Simulation summary

crystal; space group; system; measured; method; result
alumina (Al2O3); Cm; -; Al2O3 (α, R-3c): band gap = 8.8 eV (300 K); HSE06 hybrid DFT; calculated direct band gap 5.72 eV
ordered In0.8Al0.2N; Cmc21; -; -; Meep, on r2SCAN+rVV10 with the gap of HSE06; "extinction ratio of the wire-grid polariser at a wavelength of 193 nm 42.7 dB; WGP transmittance at 193 nm 27 %"
Magnéli phase Ti5O9; -; -; -; r2SCANh; magnetic moment per atom 0.00 Bohr magnetons per atom
Na2TiMoO6; R3; -; -; r2SCAN meta-GGA; E_form -2.51 eV/atom
B1 scandium nitride; -; -; smallest direct gap = 2.1 eV (rock-salt), density = 4.21 g/cm³ (cubic, theoretical density); r2SCANh; "calculated direct band gap 1.94 eV; calculated density 4.32 g/cm^3"
Sc3Pt2AuSiSb2; Imm2; -; -; r2SCAN with the gap of HSE06, with independent particles; "film k at 365 nm 2.83; thin-film refractive index (n) at λ = 365 nm 3.25"
Ni3Te4; R-3m; -; -; r2SCAN+rVV10; atomic volume 20.9 A^3/atom
CaRhIr(100) surface; P4122; -; -; r2SCAN meta-GGA; surface formation energy 1.71 J/m^2
CsV2O5; P21/c; -; -; r2SCAN+U; "shear modulus 18 GPa; modulus of elasticity 45 GPa"
La2ThSc3Bi4Sb2(131) surface; C2/m; -; -; r2SCAN meta-GGA; surface formation energy 0.54 J/m^2
ThVN3; R3c; -; -; r2SCAN meta-GGA; bulk elastic modulus 167 GPa
ordered Ge0.5Si0.5O2; I-4; -; -; HSE06 hybrid DFT; atomic volume 15.8 A^3/atom
Bi2HgO4; C2/m; -; -; Meep, on r2SCAN+rVV10 with the gap of HSE06; metalens zone efficiency at 633 nm 58 %
CdAl2S4; Cmcm; -; CdAl2S4 (tetragonal, I-4): band gap = 4.2 eV (approximate); HSE06 hybrid DFT; calculated Eg 3.53 eV
SbB3O6; C2; gap: G0W0; -; the Bethe-Salpeter equation (on r2SCAN's bands); "lowest singlet exciton binding energy from the Bethe–Salpeter equation 1.079 eV; splitting between the lowest singlet and the lowest bright exciton 0.000 meV; splitting between the lowest singlet and the first non-dark singlet 0.000 meV; first bright exciton's total oscillator strength 2.61 per nm³; oscillator strength of the first bright exciton along its strongest polarization direction 7.8 per nm³; exciton singlet–triplet splitting 1203.9 meV"
CsBaAsSe4; Pnma; -; -; r2SCAN+rVV10; "calculated density 4.79 g/cm^3; energy relative to competing phases 27 meV/atom; cohesive energy of the solid 3.55 eV/atom"